DFT results

Crystal  Space group  Theory  Remark  Result
orthorhombic ScAlO$_{3}$(100) grown on orthorhombic Si$_{2}$CN$_{4}$(100)  -  r²SCAN+rVV10  -  work of separation 1.74 J/m²; shortest distance across 1.63 Å; interface dipole -1.08 eV
Fm-3m Rh(110) on Cmcm InBr(110)  -  r²SCAN+rVV10 with HSE06 band edges  this method failed a lab check: a barrier's change between two metals on one substrate  electron barrier 0.793 eV; hole barrier 0.513 eV
In0.9375Al0.0625As/Zn0.1875Cd0.5Mg0.3125Se on ZnSe0.25Te0.75(110)  -  HSE06 with spin–orbit coupling  -  hole barrier from the first layer into the second 1.20 eV; calculated first layer's gap 0.477 eV; calculated second layer's gap 2.10 eV
Cmcm TiSi2(010) on Im-3m Mo(100)  -  r²SCAN+rVV10  -  work of separation 4.73 J/m²; shortest distance across 2.43 Å; contact potential 0.333 eV
tetragonal Ta$_{2}$Si(101) grown on tetragonal ZrO$_{2}$(001)  -  r²SCAN+rVV10  this method failed a lab check: work of separation  work of separation 2.17 J/m²
hexagonal Co(10$\bar{1}$0) grown on hexagonal LiPd(10$\bar{1}$1)  -  r²SCAN+rVV10  -  work of separation 2.87 J/m²; shortest distance across 2.39 Å; contact potential 1.13 eV
Pm-3m Ti3AlC(100) on Pmmn Cu3Al(021)  -  r²SCAN+rVV10  -  work of separation 3.05 J/m²; shortest distance across 2.35 Å; contact potential -0.943 eV
F-43m AgI(110) on Fd-3m Si(100), fit 2  -  r²SCAN+rVV10  -  work of separation 0.891 J/m²; shortest distance across 2.38 Å; interface dipole -0.164 eV
Pmmn Ag3Sn(100) on Cmce Bi2TeO6(110)  -  r²SCAN+rVV10  -  shortest distance across 2.05 Å; interface dipole -0.00831 eV
fcc Pb(111) grown on L-Mg$_{2}$NF(001)  -  r²SCAN+rVV10  -  shortest distance across 2.64 Å; interface dipole 1.23 eV
BiSc$_{4}$Te$_{3}$  I4/mmm, tetragonal  r²SCAN+rVV10  -  shear modulus 36 GPa; Young's modulus 92 GPa
hexagonal Sr(0001) grown on monoclinic LaVO$_{4}$(001)  -  r²SCAN+rVV10  -  shortest distance across 2.38 Å; interface dipole -1.24 eV